DFT results

GaN (P6₃mc, no. 186), periodically ordered alloy containing 1 In_Ga per 4 Ga lattice sites, wurtzite structure, neutral Ga3InN4 cell of symmetry P3m1, In fills whole (0001) planes, in shear on (10-10) along [-12-10], other stresses relaxed by DFT-r2SCAN => shortest interatomic distance d(Ga–N) at the highest stress for pairs that were neighbours before straining 1.92 Å, maximum Ga–N bond length at peak stress (bonds as defined in the unstrained crystal) 2.08 Å, shortest interatomic distance d(In–N) at the highest stress for pairs that were neighbours before straining 2.09 Å, maximum In–N bond length at peak stress (bonds as defined in the unstrained crystal) 2.17 Å